Calculated properties

## Te3As4 (R-3m)
r²SCAN+D3(BJ) results
lattice constant a: 3.967 angstrom
cell parameter along the c axis: 79.48 angstrom
mass density: 6.279 g/cc
⟨dNN⟩: 2.765 angstrom